Within DFT-PBEsol, AuLaS2 in Pnnm (remark: doubtful) is found to have a hole effective mass (harmonic mean over directions) of 0.715 m_e. Within r2SCAN+rVV10, C7H3ClN2O2 in P-1 ((001)-plane biaxial strain: +2.25%, cell clamped out of plane) is found to have a hole effective mass (harmonic mean over directions) of 3.154 m_e, an E_strained − E_unstrained of 0.807 meV atom⁻¹ and a mean in-plane stress σ∥ (positive = tensile) of 0.459 GPa.